Computed values

Sr3Ru2Se7 (space group I4/mmm, tetragonal) by PBEsol+SOC => electronic density of states near the Fermi level (within about 0.4 eV) 0.724 states/eV per atom
D0c Pt3Al by rMS-RPBEl => electronic density of states near the Fermi level (within about 0.4 eV) 0.487 states/eV per atom
IrCoCu2Al6 (space group P-3m1, trigonal), ordered P-3m1 structure with 0% unlike-atom pairs by r2SCAN meta-GGA => electronic density of states near the Fermi level (within about 0.4 eV) 0.267 states/eV per atom, ΔE relative to the P3m1 configuration -1.388 meV per atom
Sc4TiMnCo6 (space group P-3m1) by BEEF-vdW => electronic density of states near the Fermi level (within about 0.4 eV) 1.159 states/eV per atom, spin polarisation in the vicinity of the Fermi level -7.16 %, largest local spin magnetic moment μ_spin 2.527 μ_B
MnRh2Cd4 (space group P4/mmm, tetragonal) by BEEF-vdW => electronic density of states near the Fermi level (within about 0.4 eV) 0.568 states/eV per atom, largest local spin magnetic moment μ_spin 3.925 μ_B
HfTaNbWSi2 (space group Amm2, orthorhombic) by SCAN+rVV10 => electronic density of states near the Fermi level (within about 0.4 eV) 0.596 states/eV per atom
Si3GeSn2 (space group P3m1, trigonal) by AM05 => electronic density of states near the Fermi level (within about 0.4 eV) 0.178 states/eV per atom
MgScTi4Co6 (space group I4/mmm, tetragonal) by MS0 => electronic density of states near the Fermi level (within about 0.4 eV) 0.394 states/eV per atom, spin polarisation in the vicinity of the Fermi level 52.76 %, largest local spin magnetic moment μ_spin 1.183 μ_B
TaSn3S2Se6 (space group P3m1, trigonal), at a pressure of 3 GPa by mBEEF => electronic density of states near the Fermi level (within about 0.4 eV) 0.179 states/eV per atom
zirconium disulphide (space group P2_1/m, monoclinic), in the CmS2 lattice by HSE06 hybrid DFT => electronic density of states near the Fermi level (within about 0.4 eV) 0.218 states/eV per atom
Mn3Pt4Ni4 (space group Immm, orthorhombic), (001) plane strained biaxially by -0.75% by GGA-PBEsol (remark: not the ground state) => electronic density of states near the Fermi level (within about 0.4 eV) 1.333 states/eV per atom, spin polarisation in the vicinity of the Fermi level 13.04 %, largest local spin magnetic moment μ_spin 3.118 μ_B, ΔE vs. the undeformed cell 1.452 meV per atom, mean in-plane stress (negative in compression) -2.519 GPa
CoCu (space group P-3m1, trigonal) by GGA-PBEsol => electronic density of states near the Fermi level (within about 0.4 eV) 1.001 states/eV per atom, spin polarisation in the vicinity of the Fermi level -66.02 %, elastic constant C11 332.1 GPa, elastic constant C12 135.9 GPa, elastic constant C13 95.40 GPa, elastic constant C33 412.4 GPa
HfMn3Zn8 (space group P3m1) by WC => electronic density of states near the Fermi level (within about 0.4 eV) 0.615 states/eV per atom, spin polarisation in the vicinity of the Fermi level -58.66 %, largest local spin magnetic moment μ_spin 3.838 μ_B
TiPdGe (space group Pnma, orthorhombic) by vdW-DF3-opt1 => electronic density of states near the Fermi level (within about 0.4 eV) 0.489 states/eV per atom
Mo6AgSe8 Chevrel phase by LAK => electronic density of states near the Fermi level (within about 0.4 eV) 0.531 states/eV per atom
Sn4S6TeSe (space group Pm, monoclinic), at the lattice parameters of W4S6TeSe by rev-vdW-DF2 => electronic density of states near the Fermi level (within about 0.4 eV) 0.396 states/eV per atom